compound, system, functional, remark, result
a-In–Ga–Zn–O with cation ratio In:Ga:Zn = 3:2:1, "O atom (bonded to 1 In, 1 Ga and 2 Zn; 2.83 Å from the defect) at interstitial H (charge +1; as a hydroxyl; nearest metals Ga at 2.4 Å, Zn at 2.5 Å, Ga at 2.8 Å, Zn at 2.9 Å and Ga at 3.1 Å)", r2SCAN, such values missed their lab check; a learned potential made the glass, C_Q(¹⁷O) 1.37 MHz; EFG asymmetry parameter η 0.81
amorphous Ga₂O₃, "O atom (bonded to 3 Ga; 3.65 Å from the defect) at interstitial H (charge +1; as a hydroxyl; nearest metals Ga at 2.4 Å, Ga at 2.5 Å, Ga at 2.8 Å, Ga at 3.0 Å and Ga at 3.1 Å)", LAK on r2SCAN geometries, such values missed their lab check; a learned potential made the glass; includes a lasting rearrangement of the glass, C_Q(¹⁷O) 4.79 MHz
a-In–Ga–Zn–O with cation ratio In:Ga:Zn = 2:1:1, "O atom (bonded to 3 In and 1 Zn; to 2 In and 1 Zn without the defect; 3.20 Å from the defect) at an O vacancy with one H 2.6 Å away (charge -1; as H on metal; the missing O was bonded to 1 In, 1 Ga and 2 Zn; the metals nearest to the vacant site are Ga at 1.6 Å, In at 1.7 Å, Zn at 2.2 Å, Zn at 2.3 Å and Zn at 3.6 Å)", LAK on r2SCAN geometries, "such values missed their lab check; a learned potential made the glass; metals trap two of the electrons, and in HSE06 such forms are almost never as stable as charge +1", C_Q(¹⁷O) 3.98 MHz
non-crystalline Ga-Zn oxide of metal composition Ga:Zn = 1:2, "O atom (bonded to 1 Ga and 3 Zn; 3.19 Å from the defect) at interstitial H (charge -1; as H on metal; nearest metals Zn at 1.6 Å, Zn at 1.7 Å, Zn at 2.9 Å, Zn at 3.1 Å and Ga at 3.2 Å)", LAK on r2SCAN geometries, "such values missed their lab check; a learned potential made the glass; usually not the lowest form at this charge; the sign means little, as η is near 1", C_Q(¹⁷O) -2.26 MHz